DFT results

Ni4Li3Ge2 [P-3m1] | r²SCAN | density: 6.50 g/cm³ | energy above competing phases: 26 meV/atom | cohesive energy: 3.74 eV/atom | states at Fermi level: 0.40 per eV per atom
V2TiGeSi [I4/mmm] | r²SCAN | density: 5.94 g/cm³ | cohesive energy: 5.03 eV/atom | states at Fermi level: 0.42 per eV per atom
CrCs4P2Cl2 [C2/m] | r2SCAN+rVV10 | density: 3.64 g/cm³ | energy above competing phases: 71 meV/atom | cohesive energy: 3.11 eV/atom | states at Fermi level: 0.24 per eV per atom
MnFeO4H [P2_1] | r2SCAN+U | density: 4.80 g/cm³
SnHfO3 [Pnma] | r²SCAN | density: 8.08 g/cm³ | energy above competing phases: 191 meV/atom | cohesive energy: 6.28 eV/atom
FePdTeO6 [P312] | r2SCAN+U | density: 6.27 g/cm³ | energy above competing phases: 66 meV/atom
MoCl3·H2O [P-1] | PBE | density: 2.41 g/cm³ | cohesive energy: 3.55 eV/atom
BiNaS2 [C2/c] | rev-vdW-DF2 | density: 5.21 g/cm³ | energy above competing phases: 25 meV/atom
NaLaGe [Pnma] | HSE06 | density: 4.75 g/cm³ | energy above competing phases: 97 meV/atom
IrLa2Si2 [Fdd2] | PBE | density: 7.94 g/cm³ | energy above competing phases: 95 meV/atom | cohesive energy: 5.78 eV/atom | states at Fermi level: 0.66 per eV per atom
NaMn2O3(OH) [P-1] | r2SCAN+U+rVV10 | density: 4.13 g/cm³ | energy above competing phases: 17 meV/atom
Ni8Mn14Si7 [Fm-3m] | r2SCAN+rVV10 | density: 6.59 g/cm³ | energy above competing phases: 66 meV/atom | cohesive energy: 4.56 eV/atom | states at Fermi level: 0.41 per eV per atom
Ir4Mn [I4/m] | r²SCAN | density: 19.52 g/cm³ | cohesive energy: 6.54 eV/atom | states at Fermi level: 0.768 per eV per atom
Ti3O4F4 [P-4m2] | r2SCAN+rVV10 | density: 3.77 g/cm³ | energy above competing phases: 45 meV/atom | cohesive energy: 6.18 eV/atom
RaO2 [I4/mmm] | r²SCAN | density: 7.89 g/cm³ | energy above competing phases: -202 meV/atom | cohesive energy: 4.35 eV/atom
HfSrO3 [Im-3] | r²SCAN | density: 7.58 g/cm³ | energy above competing phases: 14 meV/atom | cohesive energy: 6.97 eV/atom; vs lab value: HfSrO3 (orthorhombic perovskite, Pnma): density = 7.6 g/cm³
EuB2O2F4 [P1] | r²SCAN | density: 4.58 g/cm³ | energy above competing phases: 57 meV/atom | cohesive energy: 5.87 eV/atom
Rb2AgRhCl6 [Fm-3m] | r2SCAN+rVV10 | density: 3.99 g/cm³ | energy above competing phases: -7 meV/atom | cohesive energy: 3.31 eV/atom
Os7ZnB2 [P3m1] | PBE | density: 18.43 g/cm³ | cohesive energy: 7.30 eV/atom | states at Fermi level: 0.48 per eV per atom
IrP3H6 [P-31m] | r²SCAN | density: 3.47 g/cm³ | cohesive energy: 3.40 eV/atom
LiCsF2 [C2/c] | PBE | density: 3.94 g/cm³ | energy above competing phases: -9 meV/atom | cohesive energy: 3.96 eV/atom
chalcopyrite-type NaPN2 | r2SCAN+rVV10 | density: 3.20 g/cm³ | energy above competing phases: -230 meV/atom | cohesive energy: 4.42 eV/atom
Mn2CuSe3 [Cmc2_1] | r2SCAN+rVV10 | density: 4.95 g/cm³ | energy above competing phases: 63 meV/atom | cohesive energy: 3.82 eV/atom | states at Fermi level: 0.33 per eV per atom
GaCaLiN2 [P2_1/c] | r²SCAN | density: 4.10 g/cm³ | energy above competing phases: -42 meV/atom | cohesive energy: 4.08 eV/atom; vs lab value: GaCaLiN2 (monoclinic): density = 4.042 g/cm³ (173 K, calculated from X-ray cell)